First-principles data

rev-vdW-DF2 predicts that Mg in place of one Al atom 2.2 Å below the Al/Ir-terminated IrAl(110) surface has a height of the magnesium atom over the uppermost atoms of the pristine surface of -2.25 Å, a deviation of the magnesium atom from the regular lattice position of 0.00 Å, a shortest Mg–Ir distance of 2.58 Å, a shortest Mg–Al distance of 2.98 Å, a net Bader charge of Mg of 1.53 e and a largest host-lattice atomic displacement u_max of 0.08 Å. HSE06 (relaxed in HSE06) gives O_i in a-InGaZnO₄ (quench rate 270 K/ps) (at a site where it rests at charge 0 as a peroxide ion, with O bonded to Zn at 2.00 Å, In at 2.09 Å, and O bonded to In at 2.12 Å, Zn at 2.27 Å, Zn at 2.32 Å) (remark: a learned potential made the glass; not checked against measurements, and a related check on crystals missed; one site in one model; includes a lasting rearrangement of the glass) a (0/-1) level's depth below the conduction band minimum of 1.45 eV, a (-1/-2) level's depth below the conduction band minimum of 0.82 eV, a (0/-2) level relative to the valence band maximum of 1.20 eV, a (0/-1) level relative to the valence band maximum of 0.89 eV and a (-1/-2) level relative to the valence band maximum of 1.52 eV. RPBE ΔSCF on r²SCAN+rVV10 geometries gives a surface Si atom (bonded to 3 Ti, and to C and Co of the adsorbate; 0.2 Å above the adsorbate-free surface's top heavy atom) beside reacted CoCp(CO)2 (split into C5H5Co (on Si and Ti), CO (on Ti) and CO (on Si and Ti)) on clean C54-TiSi₂(001) (adsorbed at a surface density of 0.64 × 10¹⁴ per cm²) (remark: its lab check passed, but had no case like this; the thin slab distorts; the surface is metastable, as it has a lower form; other products may be lower) a Si 2p3/2 BE (vs. EF, one-point calibration to experiment) of 99.28 eV and a Si 2p3/2 core-level shift with respect to the substrate line of 0.20 eV. r²SCAN+rVV10 predicts that wurtzite Al0.67Sc0.33N with Be on 12.5% of the cation sites and compensating vacancies on 4.17% of the N sites (stress-free, one quasi-random Al26Sc16Be6N46 cell) has a mass density of 3.259 g/cm^3, an effective frequency of polar phonons polarized perpendicular to c of 599 cm-1 and an effective polar phonon frequency parallel to c of 441 cm-1. PBEsol + a Boltzmann size-effect model gives cubic Li₂AuIn (F4̄3m, No. 216) (orientation-averaged, single crystal, diffuse surface scattering (p = 0)) (remark: not checked against measurements; its bulk resistivity comes from a calculation that missed its lab check) a thin-film resistivity at 295 K and 5 nm thickness of 17.6 μΩ cm, a thin-film resistivity at 295 K and 10 nm thickness of 13.3 μΩ cm, a thin-film resistivity at 295 K and 20 nm thickness of 10.9 μΩ cm and a thin-film resistivity at 295 K and 50 nm thickness of 9.52 μΩ cm. scalar-relativistic LDA predicts that the Co + Hg system (two neutral atoms in free space) (lowest potential curve found, separated-atom asymptote set to zero) (remark: not checked against measurements) has an energy relative to the separated atoms at R = 0.8 Å of 448.9 eV, an energy relative to the separated atoms at R = 0.9 Å of 272.3 eV, an energy relative to the separated atoms at R = 1 Å of 170.9 eV, an energy relative to the separated atoms at R = 1.1 Å of 109.4 eV, an energy relative to the separated atoms at R = 1.2 Å of 70.61 eV and an energy relative to the separated atoms at R = 1.3 Å of 45.35 eV. r²SCAN+rVV10 gives the etch step (*Si)2(*SiCl)SiCl + HF(g) → (*Si)2(*SiCl)SiF + HCl(g) (HF replacing Cl) on chlorine-passivated Si(100)-2×1 surface with one chlorine atom on each dimer atom (1.18 nm² surface cell) (remark: its k-points omit Γ, so the gap may be too wide) a slab LUMO energy vs. vacuum after reaction, with any gas-phase product removed of -4.77 eV. LAK on r²SCAN geometries gives an O atom (bonded to 1 In and 2 Ga; 3.16 Å from the defect) at interstitial H (charge +1; as a hydroxyl; nearest metals Zn at 2.3 Å, Ga at 2.5 Å, In at 2.7 Å, Zn at 2.8 Å and Ga at 3.0 Å) in amorphous mixed oxide of indium, gallium and zinc in the atomic proportions 1:2:1 (remark: such values missed their lab check; a learned potential made the glass; includes a lasting rearrangement of the glass) a ¹⁷O C_Q of 5.81 MHz. HSE06-D3//r²SCAN+rVV10 predicts that AlMeCl2 adsorbed on amorphous Al2O3 with 7.2 OH per nm² (molecular adsorbate, areal density 0.90 nm⁻²) (remark: not checked against measurements; one small patch, and a learned potential made the glass; counts from the monomer, though the vapour can be largely dimers; the surface is metastable, as it has a lower form) has an E_ads (negative for stable adsorption) of -2.53 eV. DFT (PBEsol) predicts that a single Cu adatom on Rh(111) with a quarter monolayer of Cl (remark: the same calculation in r2SCAN+rVV10 missed its lab check on metal adatoms; the added element's arrangement is assumed; one such structure, met by chance) has a free-atom-referenced adsorption energy once the atom has entered or restructured the surface of -3.260 eV. r2SCAN meta-GGA gives off-center B on Co's site in cubic CoSi (P2₁3, No. 198) a relaxation volume V_rel calculated with a supercell of 216 lattice sites of 2.3 Å³, a shortest defect–Co distance of 1.98 Å, an off-centre displacement of the B defect atom from its site of 0.91 Å and a Bader net charge of the boron atom forming the defect of -0.83 e. rev-vdW-DF2 gives BuSH adsorbed on bare θ-TaN(0001), ending in Ta (coverage 1.12 per nm², reacted: split into C4H8 (on Ta), S (on Ta) and 2 × H (on Ta), 1 S-C, 1 C-H and 1 S-H bonds opened) (remark: the same calculation in r2SCAN+rVV10 missed its lab check; the surface is metastable, as it has a lower form; other products may be lower) a reaction energy for chemisorption from the gas, with reaction at the surface (negative = exothermic) of -6.09 eV. transition-state theory with Eckart tunneling on PBE0-D3(BJ)//ωB97X-D3(BJ) gives the gas-phase abstraction Mo(PhEt)2 + H → Mo(cyclo[C(CH2CH2)CHCHCHCHCH])(PhEt) + H2 (PhEt: ethylbenzene) (remark: not checked against measurements) a decadic logarithm of the reaction rate constant in cm³ per molecule per second at 100 °C in the high-pressure limit of -15.0, a decadic logarithm of the reaction rate constant in cm³ per molecule per second at 200 °C in the high-pressure limit of -14.0, a decadic logarithm of the reaction rate constant in cm³ per molecule per second at 300 °C in the high-pressure limit of -13.4 and a decadic logarithm of the reaction rate constant in cm³ per molecule per second at 400 °C in the high-pressure limit of -12.9. B3LYP-D4/C-PCM gives the first saddle point on the reaction path for Si–N bond breaking by water with NH₃ assistance in the water-solvated SiN_x model cluster Si(OH)₃-NHSiH₃ (3 further explicit waters, etchant at 1 mol/L, associative path; at this point: Si-O forms) a Si–N_LG distance (LG: leaving group) of 1.718 Å, an imag. freq. (abs. value) of 111 cm-1, a length of the forming Si–O bond of 2.254 Å and an entering group–reaction centre–leaving group angle of 80 deg. r2SCAN meta-GGA predicts that wurtzite GaN with Ca on 16.7% of the cation sites and Sn on 16.7% of the cation sites (stress-free, one quasi-random Ga32Ca8Sn8N48 cell) (remark: the same calculation in r2SCAN+rVV10 missed its lab check) has an ε∞,⊥ of 6.02 and an electronic contribution-only relative permittivity ε∞,33, 3 ∥ c of 6.17. ωB97M-V//ωB97X-D3(BJ) predicts that the gas-phase dissociation InCl2(NEtMe)⁻ → InCl2⁻ + NEtMe (remark: not checked against measurements) has a dissociation energy at 0 K of 0.85 eV. r2SCAN meta-GGA predicts that cubic Ge (Fd3̄m, No. 227) (biaxial tension, εxx = εyy, σzz = 0, z ⊥ (100)) has an out-of-plane strain at 0.8% biaxial strain of -0.6 %, an out-of-plane strain at 2% biaxial strain of -1.4 %, an out-of-plane strain at 4% biaxial strain of -2.8 %, an out-of-plane strain at 6% biaxial strain of -4.3 %, an out-of-plane strain at 8% biaxial strain of -5.9 % and an out-of-plane strain at 10% biaxial strain of -7.7 %. HSE06 hybrid DFT predicts that a Li interstitial (Liᵢ) in rutile GeO₂ has a nearest-neighbour Li–O distance, charge state +1 of 1.74 Å. DFT (PBEsol) gives O/W(110) (single adatom) (remark: the same calculation in r2SCAN+rVV10 missed its lab check on barriers) a ΔE_hop, easy direction of 0.561 eV. harmonic transition-state theory on RPBE//rev-vdW-DF2 gives the loss of one H atom from adsorbed CCHCHCHCCHO to the Mo(111) surface, leaving CCCHCHCCHO* and H* a log10 of the forward rate coefficient in s⁻¹ at 200 °C of 10.9, a log10 of the forward rate coefficient in s⁻¹ at 300 °C of 11.2, a log10 of the forward rate coefficient in s⁻¹ at 400 °C of 11.5 and a log10 of the backward rate constant in site⁻¹ s⁻¹ at 300 °C and unit coverages of 5.2. RPBE ΔSCF on r²SCAN+rVV10 geometries predicts that a surface Ti atom (bonded to 5 N, and to 2 C of the adsorbate; 0.1 Å below the adsorbate-free surface's top heavy atom) beside intact adsorbed benzaldehyde on bare (100) face of TiN (adsorbed at a surface density of 0.86 × 10¹⁴ per cm²) (remark: its lab check passed, but had no case like this; its calibration, in a metal, may not carry over) has a Ti 2p3/2 BE (vs. EF, one-point calibration to experiment) of 454.90 eV. ωB97M-V//ωB97X-D3(BJ) predicts that gaseous C5F7 (SMILES F[C]1C(F)=C(F)C(F)(F)C1(F)F) (remark: not checked against measurements) has an adiabatic electron affinity of 2.31 eV. RPBE gives an O interstitial (Oᵢ) in Al (lowest-energy structure on the migration pathway) (remark: the same calculation in PBEsol missed its lab check) a relaxation volume ΔV_rel of 9.2 Å³. r2SCAN meta-GGA predicts that cubic Nb (Im3̄m, No. 229) (sheared along [1̄1̄1] on (123), cell otherwise free to relax) (remark: the structure may change to another form before the highest stress) has a strain normal to the shear plane at 2.4% shear strain of -1.7 %, a strain normal to the shear plane at 3.5% shear strain of -2.3 %, a strain normal to the shear plane at 5.2% shear strain of -2.2 %, a strain normal to the shear plane at 7% shear strain of -1.9 %, a strain normal to the shear plane at 10.5% shear strain of -1.6 % and a strain normal to the shear plane at 14% shear strain of -1.1 %.